First-principles data

Y2GaAu [Amm2]
functional: r2SCAN meta-GGA
remark: doubtful: the cell and its end members may not have kept one structure
YGa–YAu mixing energy (Cmcm endmembers as reference): 29.73 meV/atom